First-principles data

Crystal & Symmetry & Case & Method & Remark & Ionization potential (IP) [eV] \\
\hline
RhTeCl & No. 12 & two-dimensional crystal, 1-layer slab & r²SCAN+D3(BJ) & - & 5.7 \\
Al$_2$GeSe & No. 122 & (110) surface plane, t$_{film}$ = 10.1 Å & HSE06 hybrid DFT & - & 5.4 \\
Na$_2$ZnSiSe$_4$ & No. 82 & (100) surface plane, t$_{film}$ = 13.3 Å & r2SCAN meta-GGA & - & 6.0 \\
LaZrSbO$_6$ & No. 149 & (11-20) surface plane, t$_{film}$ = 5.4 Å & HSE12s & - & 7.9 \\
LiVF$_4$ & No. 65 & (010) surface plane, t$_{film}$ = 10.0 Å & r2SCAN meta-GGA & - & 6.0 \\
iridium sesquisulfide & No. 60 & (010) surface plane, t$_{film}$ = 12.0 Å & vdW-DF2 & - & 5.3 \\
Ga$_2$AlP$_3$ & No. 9 & (010) surface plane, t$_{film}$ = 5.8 Å & HSE06 hybrid DFT & - & 6.0 \\
NaAgIn$_2$Te$_4$ & No. 121 & (100) surface plane, t$_{film}$ = 12.8 Å & r²SCAN+rVV10 & - & 5.0 \\
In$_2$F$_3$ & No. 12 & (010) surface plane, t$_{film}$ = 4.3 Å & EV93 & - & 5.1 \\
ordered W$_{0.5}$Mo$_{0.5}$Te$_2$ & - & two-dimensional crystal & vdW-DF3-opt2 & - & 5.1 \\
NiC$_4$N$_2$H$_8$O$_4$ & No. 12 & two-dimensional crystal, 2L & optPBE-vdW & - & 5.0 \\
NaBeSb & P63/mmc & (11-20) surface, 8.3 Å film & r²SCAN+D4 & - & 4.8 \\
half-Heusler ThRhSb & - & (110) surface plane, t$_{film}$ = 9.4 Å & HSEsol & - & 3.8 \\
ScInS$_2$ & - & (11-20) thin film, roughly 7 angstroms thick, using the ordered phase's crystallographic axes & mTASK & - & 5.0 \\
Sr2NF & - & (001) film, about 13 Å thick & SG4 & - & 2.4 \\
titanium monoselenide & No. 62 & (110) surface plane, t$_{film}$ = 7.5 Å & r²SCAN+SOC & - & 3.9 \\
Y$_2$AuCuSi$_2$ & No. 187 & (11-20) surface plane, t$_{film}$ = 4.2 Å & SOGGA & - & 4.0 \\
HgP2 & P43212 & (001) surface, 19.6 Å film & DFT-LDA & - & 4.9 \\
Sn$_2$HfF$_8$ & - & Ga$_{Sn}$ defect in a sheet, substitution level 1/8 & BLYP & doubtful & 4.7 \\
Pb$_7$S$_5$Se$_2$ & No. 2 & (110) surface plane, t$_{film}$ = 8.2 Å & SG4 & - & 4.6 \\
Ga$_6$Te$_5$Se & - & Hg$_{Ga}$ defect (site 2 of 6) in a sheet, substitution level 1/18 & HSE06 hybrid DFT & doubtful & 5.5 \\
BiSbTe3 & R3m & sheet, 2 layers & DFT-LDA & - & 5.2 \\
BiAsSe & No. 62 & (110) surface plane, t$_{film}$ = 3.5 Å & DFT (PBEsol) & - & 5.1 \\
RbIO3 & Pmn21 & (110) surface, 10.9 Å film & HISS+SOC & - & 7.0 \\
TlAsTe$_2$ & No. 160 & (11-20) surface plane, t$_{film}$ = 8.3 Å & HSE03 & - & 4.9 \\
CaBi2O4 & C2/m & (001) surface, 18.3 Å film & DFT (PBEsol) & - & 5.6 \\
InGaTe$_3$ & No. 9 & (010) surface plane, t$_{film}$ = 19.2 Å & r2SCAN meta-GGA & - & 5.5 \\
Ga$_2$AlBAs$_4$ & No. 160 & (11-20) surface plane, t$_{film}$ = 7.7 Å & r2SCAN meta-GGA & - & 5.3 \\
Pb5Se2Te3 & R-3m & (11-20) surface, 8.9 Å film & r²SCAN+rVV10 & - & 4.9 \\
Rb$_2$CaSn$_2$Se$_4$ & No. 12 & (100) surface plane, t$_{film}$ = 7.7 Å & DFT (PBEsol) & - & 4.5 \\
SnTeS$_4$ & No. 31 & two-dimensional crystal, 1-layer slab & HSE06+D3(BJ) & - & 6.3 \\
BaAlSnH & P3m1 & (11-20) surface, 6.9 Å film & HISS & - & 4.1 \\